PBEsol run on La2Sc2In2O in #139 finished: formation energy = -1.24 eV per atom
r2SCAN+rVV10 run on molybdenum diselenide in #166 finished: formation energy = -0.50 eV per atom [experimental value: MoSe2 (P63/mmc): formation enthalpy -234.4 kJ/mol (298 K, fluorine combustion calorimetry)]
PET-OMat-S (machine-learned potential) run on magnesium iron hydride in #225 finished: formation energy = -0.31 eV per atom [experimental value: formation enthalpy -232.2 kJ/mol]
LDA run on ordered In0.5Al0.5As0.75Sb0.25 in #160 (remark: doubtful: it includes the strain energy of another functional's geometry) finished: formation energy = -0.24 eV per atom
PBEsol run on Na2InBiI6 in #146 finished: formation energy = -0.94 eV per atom
r2SCAN+rVV10 run on Al2B3N3P2 in R3m finished: formation energy = -0.50 eV per atom
PBEsol run on ordered MgSe0.5Te0.5 in #8, Cm order finished: formation energy = -1.00 eV per atom
r2SCAN+rVV10 run on Zr2AuNiCu2In2 in #115 finished: formation energy = -0.41 eV per atom
PBEsol run on SrLi2S2 in I41/amd finished: formation energy = -1.52 eV per atom
r2SCAN+SOC run on HfZr2TiN4 in C2 (remark: doubtful: it includes the strain energy of another functional's geometry) finished: formation energy = -1.90 eV per atom
PBEsol run on Co2Pt5Ni5 in #12 finished: formation energy = -0.07 eV per atom
rSCAN run on Mo4Al in I4/m (remark: doubtful: it includes the strain energy of another functional's geometry) finished: formation energy = -0.13 eV per atom
PET-OMat-S (machine-learned potential) run on Ag2CuSnTe4 in #40 finished: formation energy = -0.13 eV per atom
PBEsol run on Nb4Pb4BiSb3 in #107 finished: formation energy = 0.18 eV per atom
PBEsol run on Y2ScInP4 in I-4m2 finished: formation energy = -1.12 eV per atom
RPA@PBEsol run on Nb2MoRu in #123 (remark: doubtful: it includes the strain energy of another functional's geometry) finished: formation energy = -0.26 eV per atom
LDA run on sulfur dioxide in #4 (remark: doubtful: it includes the strain energy of another functional's geometry) finished: formation energy = -1.23 eV per atom
r2SCAN+D3(BJ) run on C10H16N2O3Se4 in #15 finished: formation energy = -0.14 eV per atom
optB88-vdW run on Hf3NbCN2 in Imm2 (remark: doubtful: it includes the strain energy of another functional's geometry) finished: formation energy = -1.39 eV per atom
AM05 run on TiBi2Sb in Cmc21 finished: formation energy = -0.12 eV per atom
MS2 run on Zr4N in Pm-3m (remark: doubtful: it includes the strain energy of another functional's geometry) finished: formation energy = -0.78 eV per atom
MACE-MPA-0 (machine-learned potential) run on LaNiAl in #189 finished: formation energy = -0.52 eV per atom
TPSS run on ScGe3O6H3 in #160 (remark: doubtful: it includes the strain energy of another functional's geometry) finished: formation energy = -1.37 eV per atom
LDA run on ScTiP2 in #166 finished: formation energy = -1.41 eV per atom